[r2SCAN] a-InGaZnO (In:Ga:Zn = 1:4:1), O atom (bonded to 1 In, 2 Ga and 1 Zn; 3.85 Å from the defect) at interstitial H (charge +1; as a hydroxyl; nearest metals Ga at 2.4 Å, Ga at 2.4 Å, Ga at 2.7 Å, In at 3.1 Å and Ga at 3.1 Å) (remark: not checked against measurements; a learned potential made the glass; without the cell's charged background, about 0.2 eV higher per unit of positive charge; with the core hole its sign may differ): initial-state chemical shift of the O 1s binding energy from its mean in the defect-free film = 0.77 eV, initial-state contribution to the O 1s binding energy shift, referenced to the same atom with no defect present = 0.09 eV
[r2SCAN+rVV10] clean Si(001)-2×1, gain peak (mostly the symmetric B-H stretch of BH2 bonded to C and Si) in the infrared difference spectrum (after less before, reacting groups only, field normal to the surface, 20 cm-1 line width) of the step BH3(g) → BH2* + H* (at the two atoms of one dimer (bare Si and bare C)), 2.4 nm² cell (remark: the product may have lower forms): vibrational frequency in the harmonic approximation = 2531 cm-1
[RPBE//r2SCAN+rVV10] otherwise hydrogen-covered germanium (110) surface, reaction I* + H* → HI(g) (recombinative desorption) at two bonded surface atoms (Ge-I and Sn-H), 1.36 nm² simulation cell (remark: r2SCAN+rVV10 missed its lab check on barriers): barrier height = 1.29 eV, Eb,rev referenced to the adsorbed products = 0.11 eV, energetic span δE, max(Ej − Ei) with state j after state i, desorption included = 1.29 eV
[LAK on r2SCAN geometries] a-InGaZnO (In:Ga:Zn = 5:1:3), In atom (bonded to 5 O at 2.05 to 2.25 Å), melt-quench model no. 5, without defects (remark: such values missed their lab check, which had only other elements; a learned potential made the glass): ¹¹⁵In quadrupolar coupling constant C_Q = 244 MHz
[rev-vdW-DF2] Si2H6 on Si-terminated TaSi2(10-12) with 15.7 F atoms per nm² preadsorbed, periodic surface cell of 1.53 square nanometres (remark: the surface itself rearranges; the layer rearranges into a lower form than its reference; it may split as it lands; the layer has a lower arrangement that the search missed; the search may have missed a lower arrangement of the layer; may include a further rebuilding of the surface): net Bader charge of the adsorbate = 0.12 e, work-function difference between the surface with and without the adsorbate = -0.57 eV, highest harmonic vibrational frequency of the adsorbate = 2196 cm-1
[HSE06] cubic Sc2O3, Al atom occupying a Sc lattice site, Wyckoff 8a site, 6-fold coordinated by O, mean neighbour distance 2.12 Å (remark: the carriers may be the host's own; a charge may not be stable; the host's gap may be too narrow): (+2/0) level relative to the valence band maximum = 0.67 eV
[r2SCAN on HSE06 geometries] rutile TiO2 in #136, Tc atom occupying a Ti lattice site, charge +2, spin 1/2, about C2 symmetry, nucleus: O with 3 Ti at 1.87 to 2.00 Å, 4.6 Å from the atom with the most spin, mean of 4 alike (remark: in a test radical the isotropic part was over 25% off the all-electron value): ¹⁷O Fermi contact term = -1.02 MHz, electron–nuclear dipolar coupling constant T for ¹⁷O (A∥ = A_iso + 2T) = -0.42 MHz
[HSE06-D3(BJ)//r2SCAN+rVV10] adsorbate-free GaP(110), etch step *PH2 + *PH → *P + PH3(g) (PH3 forming from PH2 and a neighbouring PH; once the site has reacted with 3 HCl), lateral cell size: 1.25 nm² (remark: not checked against measurements; the initial surface may have a lower form): ΔE‡ = 1.97 eV
[r2SCAN on r2SCAN+rVV10 geometries] bare C54-TiSi2(001), Co atom (bonded to 5 C, and to Si of the surface; one of 2 alike) of intact adsorbed dicobalt hexacarbonyl tert-butylacetylene, coverage 0.64 per nm² (remark: the thin slab distorts; the surface is metastable, as it has a lower form; partly dissociated, with a bond stretched by over 18%): ground-state Bader charge of Co = 0.53 e, Bader atomic charge q(Co) in the core-hole final state, hole charge counted = 0.37 e, screening electrons gained by the adsorbate with the core hole (Bader count, which overstates charge transfer) = 0.98, range of initial-state Co 2p3/2 core-level shifts among like atoms (max − min) = 0.14 eV
[r2SCAN+rVV10 on rev-vdW-DF2 geometries] Al2O3(0001) (α phase, clean surface), ordered monolayer of the phosphonic acid C7H9O3P (R-PO(OH)2 → RPO3H* + H*, R = benzyl, H* on a surface anion) (remark: not checked against measurements; a small difference, which magnifies errors; at one density or more, protons moved, so the layer isn't quite the equation's product; at one density or more, includes a rearrangement of the surface): reaction energy per additional molecule as coverage goes from 2.56 to 3.41 nm⁻² (negative if favourable) = -2.0 eV
[r2SCAN+rVV10] single Ru adatom at a close-packed step on the Au(100) surface (remark: the adatom is metastable, as it's lower once it enters or rearranges the surface): d(Au)_min at the bottom of the step = 2.65 angstrom, q_Bader at the step foot = 0.46 e, Hirshfeld local magnetic moment magnitude at the bottom of the step = 2.52 Bohr magnetons
[PBEsol ΔSCF on r2SCAN+rVV10 geometries] distorted cubic TaN(100) without adsorbates, Si atom (bonded to 4 F, and to N and Ta of the surface) of intact adsorbed SiF4, 0.65 nm⁻² coverage (remark: not checked against measurements; the thin slab distorts; the surface is metastable, as it has a lower form; partly dissociated, with a bond stretched by over 18%; the slab is probably too thin, so it may be 0.4 eV off): shift in Si 2p3/2 core ionisation energy (binding energy plus adsorbate-free surface work function) relative to silicon attached to 4 F in SiF4 gas = -5.66 eV
[a mean-field microkinetic model on r2SCAN+rVV10//rev-vdW-DF2 (worse than guessing on published processes)] two-step (AB) thermal ALD of W on single-crystal W(110), A = WCl5, B = NH3, doses: 10 Pa for 2 s then 100 Pa for 10 s, with 5 s purges (remark: this model missed its lab check; saturation is unsure, as dense layers rebuild the surface; no growth of W, with solid WCl3 favoured; that may be false, as this functional puts deposition too far uphill): net growth per cycle of tungsten at a deposition temperature of 200 °C = 0.00 atoms/nm²
[PBEsol] tetragonal TaAl3 in #139, D0₂₂, equal triaxial tension: σ_hyd (tensile, mean linear strain 0.8%) = 3.16 GPa, σ_hyd (tensile, mean linear strain 2%) = 7.30 GPa, σ_hyd (tensile, mean linear strain 4%) = 12.8 GPa, σ_hyd (tensile, mean linear strain 6%) = 16.9 GPa, σ_hyd (tensile, mean linear strain 8%) = 19.8 GPa, σ_hyd (tensile, mean linear strain 10%) = 21.7 GPa
[r2SCAN+rVV10//rev-vdW-DF2] reaction 1/14 Mo5Si3(s) + SiH2Cl2(g) → 5/14 MoSi2(s) + 1/2 SiCl4(g) + H2(g) (remark: not checked against measurements): electronic energy change of the reaction, ΔE = -0.38 eV, ΔG at 200 °C with each gas at 1 bar = -0.55 eV, ΔG at 300 °C with each gas at 1 bar = -0.58 eV, ΔG at 400 °C with each gas at 1 bar = -0.61 eV
[RPBE] Fe in Im-3m, Ni on Fe's site at the 1/2⟨111⟩ edge dislocation, Burgers vector 1/2⟨111⟩, line along ⟨112⟩, glide plane (110), one defect per 7.0 Å of line (remark: functionals differ widely in iron): Hirshfeld magnetic moment of Ni in the bulk = 0.92 Bohr magnetons
[HSE06] monoclinic ZrO2 in #14, complex of a Ta atom occupying a Zr lattice site and a Cl atom occupying an O lattice site, charge -1, spin 1/2, on the O site with 3 Zr at a mean 2.09 Å, about C1 symmetry, nucleus: O with 2 Zr at 2.06 to 2.13 Å and 1 Ta at 2.09 Å, 2.09 Å from the atom with the most spin (remark: this charge is never the stable one; the sign means little, as η is near 1): ¹⁷O quadrupole coupling constant = -1.58 MHz, EFG asymmetry parameter η = 0.92
[r2SCAN-D4//ωB97X-D3(BJ)] product complex of the gas-phase reaction Ru(cyclo[CHCHCHCHN])(EtCp) + Si(NH2)4 → Ru(cyclo[CHCHCHCHN])(NHSi(NH2)3) + EtCpH, singlet; second reactant: a molecular model of an amino group; surface modeled: silicon nitride; EtCpH: 1-ethylcyclopentadiene (remark: not checked against measurements): H(298 K) − ΣH(free reactants, 298 K) = 132.5 kJ mol⁻¹
[r2SCAN] a-InGaO (In:Ga = 2:1), 108 O atoms, melt-quench model no. 6, without defects (remark: not checked against measurements; a learned potential made the glass): initial-state ΔBE(O 1s), avg. of the 13 atoms bonded to 1 In + 2 Ga vs. avg. of all O = -0.04 eV
[LAK on r2SCAN geometries] Zn-substituted GaSb (F-43m, 1.56% Zn occupancy on the Ga site, 2.7×10²⁰ cm⁻³), neutral dopants in a periodic supercell, lattice constants fixed at the undoped r2SCAN+rVV10 values, without SOC (remark: the same calculation in HSE06 missed its lab check): shift of the absorption onset to higher energy on adding as many holes to the rigid bands of the undoped host = 0.319 eV, optical mass m_opt of the pristine host in the rigid-band approximation (RBA) at equivalent hole doping = 0.310 m_0, unscreened intraband plasma energy ħω_p of the dopant-free host with the Fermi level rigidly shifted to the same hole density = 1.10 eV
[r2SCAN] hexagonal Ti5Si3 in #193, Os_{i} migration: local magnetic moment on Os in the transition state = 0 Bohr magnetons, relaxation volume at the saddle point = 16.9 Å³, d_min(Os-Ti) at the TS = 2.38 angstrom, d_min(Os-Si) at the TS = 2.97 angstrom
[rev-vdW-DF2//r2SCAN+rVV10] MoO2Cl2 adsorbed on fluorinated rutile GeO2(110) with 5.6 terminal and 5.6 bridging F per nm², molecularly adsorbed at 0.93 per nm² (remark: not checked against measurements; depends on the slab's thickness; at best metastable, as a reacted form is lower in r2SCAN+rVV10): adsorption energy, negative when adsorption is favourable = -0.36 eV
[r2SCAN+rVV10] adsorbate-free Ge(001)-(2×1), reaction SiH2Cl2(g) → SiHCl2* + H* (dissociative adsorption; SiHCl2 goes to the Ge atom and H to the Ga atom) at the two atoms of one dimer (bare Ge and bare Ga), 2.56 nm² simulation cell: product-state bond length of the newly formed Si–Ge bond = 2.37 angstrom, product-state bond length of the newly formed H–Ga bond = 1.55 angstrom
[PW6B95-D3(BJ)//ωB97X-D3(BJ)] gas-phase silyl group transfer between SnCl2 and SiHCl3 producing Sn(SiCl3)Cl and HCl (remark: not checked against measurements): ΔH‡(298 K) relative to separated reactants on the singlet surface = 126.6 kJ mol⁻¹